[HSE06 ΔSCF on r2SCAN+rVV10 geometries] α-cristobalite SiO2(101) with 4.9 single silanols per nm², O atom (in C2H6GaO3; bonded to 2 O) of the adsorbed product of the step O-GaMe2* + O3 → O-GaMe(OOOMe)* (earlier: GaMe3 binds at O-H and loses Me as CH4), coverage 0.61 per nm² (remark: not checked against measurements; the product may have lower forms; less sure, as electrons probably drifted into a level that the hole pulls down): core-level O 1s binding-energy shift (relative to O bonded to 2 O in gaseous O3) = -7.32 eV
[LAK ΔSCF on r2SCAN geometries] amorphous InZnO_x (In/Zn = 2/1), O atom (neighbours Zn at 2.18 Å (which has 4 O), In at 2.21 Å (6 O), In at 2.23 Å (5 O), In at 2.28 Å (6 O)), defect-free, quenched sample 5 (remark: not checked against measurements; a learned potential made the glass): core-level O 1s binding-energy shift (relative to its element's mean in the defect-free film) = -0.16 eV
[HSE06 ΔSCF on r2SCAN geometries] HZO (space group Pc), Y–La complex (YHf–LaZr), polar orthorhombic phase, Hf and Zr in alternate (001) planes, charge 0, atom: O with 1 Hf at 2.06 Å, 1 Zr at 2.15 Å, 1 La at 2.27 Å and 1 Y at 2.29 Å, 2.3 Å from the defect (remark: such values missed their lab check): core-level O 1s binding-energy shift (relative to the same site in the perfect crystal) = -0.42 eV, core-level O 1s binding-energy shift (relative to the mean over O's sites in the perfect crystal) = -0.18 eV
[HSE06 ΔSCF] a-HfO2/a-Al2O3 stack, O atom (bonded to 3 Hf at 2.03 to 2.18 Å; 3.8 Å from the defect's centre; 3.9 Å into the amorphous HfO2 from the interface) at an O vacancy (charge -2; 0.5 Å into the amorphous HfO2 from the interface) in a stack (remark: atoms' shifts narrowly missed their lab check; one small model of the interface; includes a wider rearrangement of the stack): core-level O 1s binding-energy shift (relative to the same atom without the defect) = -0.89 eV
[PBEsol ΔSCF on r2SCAN+rVV10 geometries] hydroxylated m-HfO2(-111) with terminal and bridging OH coverages of 2.3 and 2.3 nm⁻², O atom (in C9H21O3Ti; bonded to C and Ti, and to Hf of the surface; one of 2 alike) of the adsorbed product of the step O-H* + Ti(OiPr)4 → O-Ti(OiPr)3* + iPrOH, coverage 0.76 per nm² (remark: not checked against measurements; the product may have lower forms): core-level O 1s binding-energy shift (relative to O bonded to C and Ti in gaseous Ti(OiPr)4) = 0.10 eV
[PBEsol ΔSCF on HSE06 geometries] amorphous Al2O3 on amorphous SiO2, O atom (bonded to 3 Al at 1.71 to 1.87 Å; 1.8 Å from the defect's centre; 1.5 Å into the amorphous Al2O3 from the interface) at an O vacancy with added 2 H (charge 0; 2.2 Å into the amorphous Al2O3 from the interface) in a stack (remark: atoms' shifts narrowly missed their lab check; one small model of the interface): core-level O 1s binding-energy shift (relative to the same atom without the defect) = 0.22 eV, initial-state part of the O 1s shift (relative to the same atom without the defect) = 0.25 eV, final-state (screening) part of the O 1s shift (relative to the same atom without the defect) = -0.03 eV
[HSE06 ΔSCF on r2SCAN geometries] amorphous GaZnO_x (Ga/Zn = 2/1), O atom (of a hydroxyl; neighbours Ga at 1.89 Å (which has 5 O), Zn at 1.95 Å (4 O); H at 0.968 Å; 0.97 Å from the defect) at interstitial H (charge +1; as a hydroxyl; nearest metals Zn at 2.4 Å, Ga at 2.4 Å, Ga at 2.6 Å, Zn at 2.6 Å and Ga at 2.8 Å) (remark: a learned potential made the glass; includes a lasting rearrangement of the glass; without the cell's charged background, about 0.2 eV higher per unit of positive charge): core-level O 1s binding-energy shift (relative to its element's mean in the defect-free film) = 0.95 eV
[r2SCAN ΔSCF on HSE06 geometries] HfO2/Si(001), O atom (bonded to 1 Si at 1.63 Å and 1 Hf at 2.08 Å with an angle of 131°; 2.0 Å from the defect's centre; 0.9 Å into the amorphous HfO2 from the interface) at a Si vacancy (charge 0; 0.4 Å into the Si from the interface) in a stack (remark: atoms' shifts narrowly missed their lab check; one small model of the interface): core-level O 1s binding-energy shift (relative to the mean line inside the amorphous HfO2 without the defect) = -0.22 eV
[HSE06 ΔSCF] orthorhombic Hf0.5Zr0.5O2(100) film on an amorphous SiO2 substrate, O atom (bonded to 2 Si at 1.65 to 1.86 Å, 1 La at 2.46 Å and 1 Hf at 2.58 Å; bonded to the added La; 0.5 Å into the amorphous SiO2 from the interface) at an O vacancy with 2 La in place of Hf and Zr beside it (charge -2; 0.8 Å into the orthorhombic Hf0.5Zr0.5O2 from the interface) in a stack (remark: atoms' shifts narrowly missed their lab check; one small model of the interface; the alloy is an ordered stand-in): core-level O 1s binding-energy shift (relative to the same atom without the defect) = -1.72 eV
[HSE06 ΔSCF on r2SCAN geometries] non-crystalline In2O3, O atom (of a hydroxyl; neighbours In at 2.20 Å (which has 6 O), In at 2.26 Å (3 O), In at 2.44 Å (6 O); H at 0.973 Å; 0.97 Å from the defect) at interstitial H (charge -1; as a hydroxyl; nearest metals In at 2.6 Å, In at 2.7 Å, In at 2.8 Å, In at 3.5 Å and In at 3.6 Å) (remark: a learned potential made the glass; the structure isn't a minimum in HSE06; it may ionize in a larger cell; metals trap two of the electrons, and in HSE06 such forms are almost never as stable as charge +1; includes a lasting rearrangement of the glass; without the cell's charged background, about 0.2 eV higher per unit of positive charge): core-level O 1s binding-energy shift (relative to its element's mean in the defect-free film) = 1.91 eV
[LAK ΔSCF on r2SCAN geometries] amorphous oxide with a metal composition of In:Ga:Zn = 3:1:2, O atom (of a hydroxyl; neighbours Zn at 2.08 Å (which has 5 O), In at 2.16 Å (6 O); H at 0.976 Å; 0.98 Å from the defect) at interstitial H (charge +1; as a hydroxyl; nearest metals In at 2.4 Å, In at 2.4 Å, Ga at 2.4 Å, Zn at 2.6 Å and Zn at 3.2 Å) (remark: a learned potential made the glass; without the cell's charged background, about 0.2 eV higher per unit of positive charge): core-level O 1s binding-energy shift (relative to its element's mean in the defect-free film) = 1.15 eV
[r2SCAN ΔSCF] non-crystalline Ga2O3, O atom (of a hydroxyl; neighbours Ga at 1.90 Å (which has 5 O), Ga at 2.10 Å (6 O); H at 0.973 Å; 0.97 Å from the defect) at interstitial H (charge +1; as a hydroxyl; nearest metals Ga at 2.3 Å, Ga at 2.6 Å, Ga at 2.7 Å, Ga at 2.7 Å and Ga at 2.9 Å) (remark: a learned potential made the glass; without the cell's charged background, about 0.2 eV higher per unit of positive charge): core-level O 1s binding-energy shift (relative to its element's mean in the defect-free film) = 1.30 eV